Simulation summary

formula, case, functional, remark, "F 1s binding energy (referenced to the vacuum level of the adsorbate-free surface, calibrated to one measured line) [eV]"
adsorbate-free Ge(100) with buckled Ge-Ge dimers in a p(2×2) arrangement, "F atom (in F2S; bonded to S; one of 2 alike) of reacted SF4 (split into F2S (on Ge) and 2 × F (on Ge)), θ = 0.78 nm⁻²", PBEsol ΔSCF on r2SCAN+rVV10 geometries, "its lab check passed, but had no case like this; other products may be lower; less sure, as electrons probably drifted into a level that the hole pulls down", 690.77